## the reactant complex of the gas-phase protolysis Sn(CH3O)Cl + CH3OH → Sn(CH3O)2 + HCl, singlet
ωB97X-D3(BJ) results
r_H–Cl (bond formed during the reaction): 3.47 Å
Mayer bond order of the H–Cl bond formed in the reaction: 0.00

## transition state for the gas-phase protolysis reaction MoO(CH3O)Cl3 + CH3OH → MoO(CH3O)2Cl2 + HCl, singlet path
ωB97X-D3(BJ) results
distance between the H and Cl atoms of the bond being made: 1.49 Å
H–Cl Mayer bond order (forming bond): 0.60

## transition state for the gas-phase protolysis reaction Ta(CH3O)(CH3)3Cl + CH3OH → Ta(CH3O)2(CH3)3 + HCl, singlet path
ωB97X-D3(BJ) results
distance between the H and Cl atoms of the bond being made: 1.52 Å
H–Cl Mayer bond order (forming bond): 0.58

## the reactant complex of the gas-phase protolysis Co(tmeda)Cl2 + HN(CH3)2 → Co(N(CH3)2)(tmeda)Cl + HCl, quartet; tmeda: tetramethylethylenediamine
ωB97X-D3(BJ) results
r_H–Cl (bond formed during the reaction): 2.61 Å
Mayer bond order of the H–Cl bond formed in the reaction: 0.05